First-principles data

Formula & Case & Functional & out-of-plane kinetic energy of the sulfur atom at 8.63 fs [eV] & out-of-plane kinetic energy of the sulfur atom at 18.4 fs [eV] & out-of-plane kinetic energy of the sulfur atom at 28.12 fs [eV] & out-of-plane kinetic energy of the sulfur atom at 42.51 fs [eV] & out-of-plane kinetic energy of the sulfur atom at 60.71 fs [eV] & out-of-plane kinetic energy of the sulfur atom at 79.16 fs [eV] \\
\hline
S/Cu(110) at a coverage of 11.2 atoms/nm² & recoil ejection of S from the surface, kick along the outward normal to the S atom, which has 4 S-Cu bonds to the surface and is outermost, 0.72 nm² cell at 0 K, one trajectory after a recoil of 6.542 eV & r²SCAN molecular dynamics & 5.74 & 4.14 & 2.85 & 1.79 & 1.12 & 0.82 \\